With ωB97M-V/SMD//B3LYP-D4 with no outer waters, we obtain for ScCl(H2O)7²⁺ (aq) (square antiprismatic, singlet) a scandium–chlorine Wiberg bond order (WBO) of 0.61, a minimum Sc–water Wiberg bond order of 0.28 and a greatest Sc–Ow Wiberg index among the water ligands of 0.33.